{"compound": "an O vacancy in a stack of amorphous HfO2 between TiN(001) electrodes with 5.2 more O per nm²", "system": "7.8 Å from the electrode's outer plane at interface 1, in the amorphous HfO2, at a site bonded to 4 Hf, 8.6×10¹³ per cm²", "method": "LAK", "remark": "one site in one model; the defect moves or rebonds away from this site; includes another atom's leaving its site", "charge state q(EF = EF,electrode) [e]": 2, "number of electrons transferred from the defect to the electrode (Bader)": 0.64}
{"compound": "alpha-aluminum(III) oxide", "space_group": "R-3c", "system": "phosphorus-for-aluminum substitution, net spin 1 μB at charge -1 and 0 μB at charge -2", "method": "DD-r2SCAN + one-dimensional multiphonon theory with HSE06 coupling", "remark": "such values missed their lab check badly, and real capture can be far faster", "σn (direct multiphonon, 300 K, q = -1) [cm²]": 7.4e-20}
{"compound": "substrate-free Hf0.5Zr0.5O2 film 6 cation layers thick, cut parallel to the (101) plane of the tetragonal P42/nmc crystal", "system": "indexed on a 3.6 × 3.6 × 5.2 Å cell, Hf and Zr in alternate planes, bare, doped with 1 Sr for Hf and 1 O vacancy per 45 Å² cell, dopants in the outermost cation layer", "method": "one-shot HSE06 on r2SCAN+rVV10 orbitals and geometries", "remark": "the same calculation in r2SCAN+rVV10 missed its lab check; the doped film is only metastable; the doped film is only metastable with the dopants in the middle", "segregation energy from the film's middle (negative if favorable) [eV per Sr]": -3.288}
{"compound": "the reaction RuCl2(CO)3(g) → Ru(s) + Cl2(g) + 3 CO(g)", "method": "CCSD(T) with measured sublimation enthalpies", "enthalpy change of the reaction at 298 K [eV]": 2.89}
{"compound": "elemental silicon", "system": "pair made of fluorine at an interstitial site and fluorine at an interstitial site, in its lowest form at each charge", "method": "DD-r2SCAN", "defect relaxation volume for q = 0 [Å3]": 14.6, "(dE_f/dε_∥)_min over orientations, (001) biaxial strain, tension positive, q = 0 [meV/%]": -243, "max. slope of formation energy vs. (001) biaxial tensile strain across orientational variants of the defect, charge 0 [meV/%]": -49, "rate of change of the formation energy with uniaxial-stress tensile strain along [110], q = 0, lowest value over orientations [meV/%]": -232, "rate of change of the formation energy with uniaxial-stress tensile strain along [110], q = 0, highest value over orientations [meV/%]": 5}
{"compound": "HCOOH adsorbate on the clean (110) face of rutile-structured TiO2", "system": "coverage 0.87 per nm², intact", "method": "r2SCAN+rVV10", "remark": "at best metastable, as a reacted form is lower in r2SCAN+rVV10", "shortest adsorbate–surface O–Ti distance [Å]": 2.08, "H-bond distance (shortest), adsorbate O-H donor, H···O acceptor [Å]": 1.41, "largest O-H bond length change, adsorbed minus free molecule [Å]": 0.091, "largest C-O bond length change, adsorbed minus free molecule [Å]": -0.067, "largest C-H bond length change, adsorbed minus free molecule [Å]": -0.003}
{"compound": "gas-phase reaction Ti(N(CH3)2)3Cp → Ti(N(CH3)2)3 + Cp", "method": "r2SCAN-D4//PBE0-D3(BJ)", "remark": "not checked against measurements", "reaction enthalpy at 298 K [kJ mol⁻¹]": 332.7}
{"compound": "ScF3 (100) facet at its site of sixfold coordination", "system": "1.62 nm² cell", "method": "r2SCAN+rVV10", "highest occupied energy level of the slab with respect to vacuum [eV]": -10.08, "LUMO level of the slab relative to vacuum [eV]": -4.12}
{"compound": "AlO/Mo(110) adsorption system", "method": "RPBE//rev-vdW-DF2", "remark": "the same calculation in rev-vdW-DF2 missed its lab check", "ΔEf (vs. Al(s), H2O(g), H2(g)) [eV]": -1.41}
{"compound": "Ga-doped layered hexagonal Al0.83Sc0.17N (16.7% of cation sites, layers held flat)", "system": "stress-free, one quasi-random Al32Sc8Ga8N48 cell", "method": "r2SCAN meta-GGA", "remark": "the same calculation in HSE06 missed its lab check", "calculated band gap (counting any defect levels) [eV]": 2.7}
{"compound": "gas-phase dissociative ionization e⁻ + MoOCl(OiPr) → MoCl(OiPr) + O⁺ + 2 e⁻", "method": "B2GP-PLYP-D3(BJ)//ωB97X-D3(BJ)", "remark": "not checked against measurements", "thermochemical onset at 0 K [eV]": 20.61}
{"compound": "amorphous InGaZnO4 (cooled at 3 K/ps)", "system": "O atom (neighbours Ga at 1.82 Å (which has 4 O), Ga at 1.86 Å (4 O), In at 2.23 Å (6 O)), defect-free, quenched sample 4, 1 eV broadening, energy scale calibrated to ZnO's measured peak", "method": "r2SCAN with half a core hole", "remark": "such values missed their lab check; a learned potential made the glass", "oxygen K-edge photoabsorption onset (defined by σ reaching 0.25 Mb) [eV]": 532.18, "center of gravity of the O K-edge absorption from 528 to 548 eV [eV]": 539.05, "energy of the 1st of 2 peaks in the oxygen K-edge X-ray absorption spectrum [eV]": 535.1, "hν at the 2nd of 2 O K-edge absorption maxima [eV]": 538.3}
{"compound": "neutral Sr atom interacting with a neutral Au atom in vacuum", "system": "lowest electronic state found", "method": "scalar-relativistic r2SCAN", "highest occupied orbital eigenvalue εH at 0.35 Å [eV]": -4.61, "highest occupied orbital eigenvalue εH at 0.4 Å [eV]": -3.09, "highest occupied orbital eigenvalue εH at 0.45 Å [eV]": -2.32, "highest occupied orbital eigenvalue εH at 0.5 Å [eV]": -2.75, "highest occupied orbital eigenvalue εH at 0.6 Å [eV]": -3.32, "highest occupied orbital eigenvalue εH at 0.7 Å [eV]": -3.02}
{"compound": "the first transition state in the aqueous cleavage of the Zr-O bond of Zr(OH)3-OZr(OH)3 (a cluster model of ZrO2) by H2PO4⁻", "system": "3 further explicit waters, etchant at 1 mol/L, a path on which the metal first binds the new group; at this point: Zr-O forms", "method": "B3LYP-D4/C-PCM", "Zr-O bond distance (bond to the leaving group) [Å]": 1.984, "modulus of the imaginary frequency ωi [cm-1]": 70, "r(Zr–O, forming) [Å]": 3.164, "attack angle relative to the bond to the leaving group [°]": 70}
{"compound": "Mo2CoB2", "space_group": "Immm", "system": "r2SCAN structure, axes a < b < c", "method": "r2SCAN + Boltzmann transport with a constant mean free path", "remark": "not checked against measurements", "Δρ⊥/ρ0 (orbital, averaged over three axes, Bλ = 100 T·nm) [%]": 1.5, "Δρ⊥/ρ0 (orbital, averaged over three axes, Bλ = 1000 T·nm) [%]": 37, "longitudinal orbital magnetoresistance Δρ/ρ at Bℓ = 100 T nm, averaged over three axes [%]": 0.63, "longitudinal orbital magnetoresistance Δρ/ρ at Bℓ = 1000 T nm, averaged over three axes [%]": 17}
{"compound": "intermetallic Al2Sc", "space_group": "Fd-3m", "system": "Sc_Al-V_Al pair", "method": "r2SCAN meta-GGA", "remark": "not checked against measurements", "migration volume ΔVm [Å3]": 7.2, "attempt frequency from Vineyard theory [THz]": 2.0, "imaginary mode frequency at the transition state (absolute value) [THz]": 3.7}
{"compound": "Ni3ZnB2", "space_group": "C2/m", "system": "r2SCAN structure, axes b < c < a", "method": "LAK", "average Fermi velocity [×10⁵ m/s]": 4.35}
{"compound": "gas-phase dissociative electron attachment e⁻ + In(O)Me → InO + CH3⁻", "method": "B2GP-PLYP-D3(BJ)//ωB97X-D3(BJ)", "remark": "not checked against measurements", "thermochemical onset at 0 K [eV]": 2.38}
{"compound": "the reaction Al(CH3CH(CH3)O)(N(CH3)2)2* → Al(N(CH3)2)2* + CH3CH(CH3)O* on Al-terminated Al3Ti(110)", "method": "harmonic transition-state theory on RPBE//rev-vdW-DF2", "log₁₀ of the forward rate constant kf (s⁻¹) at 200 °C": 7.3, "log₁₀ of the forward rate constant kf (s⁻¹) at 300 °C": 8.3, "log₁₀ of the forward rate constant kf (s⁻¹) at 400 °C": 9.1, "log10(k_rev/s⁻¹) at 300 °C, per site at unit coverages": 4.0, "log₁₀ of the surface reaction probability per collision from the gas phase at 300 °C": -4.3}
{"compound": "cleavage of the Si–C bond in SiF3-CH3, a molecular model of low-k organosilicate glass, by the HF2⁻ ion in water", "system": "no further explicit waters, etchant at 1 mol/L, associative path", "method": "B3LYP-D4/C-PCM", "remark": "this method missed its lab check; with so few waters the separated reactants lie too high, so the etchant seems too reactive", "rise in G at 25 °C evaluated between the same two points as the ωB97M-V barrier [kJ mol⁻¹]": 129.2}
{"compound": "Al", "space_group": "Fm-3m", "system": "Si-F pair (Si on Al's site and F off-centre on a vacant Al site), 108-site supercell, 3.27 Å apart, on lattice sites 3.99 Å apart, sharing 2 host neighbours, F beside 3 Al", "method": "r2SCAN meta-GGA", "remark": "this method missed its lab check on indium's pairs in Cu and Ag; may include binding to the vacancy beside F", "Eb (positive if bound) [eV]": 0.005}
{"compound": "Mo(NtBu)2(NMe2)2 adsorbed on amorphous SiO2 with 4.1 Si-CH3 per nm²", "system": "coverage 0.34 per nm², intact", "method": "RPBE-D3//r2SCAN+rVV10", "remark": "not checked against measurements; one small patch, and a learned potential made the glass", "adsorption energy (negative if bound) [eV]": -0.93}
{"compound": "polar orthorhombic (Pca21) HfO2 with Si on 3.12% of the cation sites and uncompensated vacancies on 3.12% of the O sites", "system": "stress-free, one quasi-random Hf31SiO62 cell, uniform polarization reversal through the tetragonal structure", "method": "r2SCAN+rVV10", "remark": "not checked against measurements; the tetragonal structure is distorted", "switching barrier Eb [meV per formula unit]": 63.2, "E_reversed − E_initial (dopants fixed in place) [meV per formula unit]": 17.4, "spontaneous polarisation along c, taken as half the switched charge [μC cm⁻²]": 51.3}
{"compound": "CHCHCHCCCH* → CHCHCHCC* + CH* on the Si-terminated (10-11) surface of hexagonal MoSi2", "method": "optB88-vdW//rev-vdW-DF2", "remark": "not checked against measurements", "ΔE of reaction with adsorbates at infinite separation [eV]": -0.26}